FeNiB (space group Fmmm)
functional: r²SCAN
lattice constant a: 4.179 Å
lattice constant b: 7.028 Å
lattice constant c: 7.246 Å
density: 7.825 g/cm³
mean distance to the nearest neighbour: 2.130 Å
mean distance from Fe to its 15 nearest neighbours: 2.479 Å

rhombohedral B2AsSb (space group R3m), Sn_{Sb} center, 1 in 7
functional: PBE
lattice constant a: 3.567 Å
lattice constant c: 17.63 Å
mean distance from the doped site to its 4 nearest neighbours: 2.251 Å
change in volume per atom: -0.144 %